PBEsol run on CdInSbTe in R3m, bismuth dopant on an antimony site (Bi(Sb)), sublattice concentration 1/7 finished: energy of substitution = 0.30 eV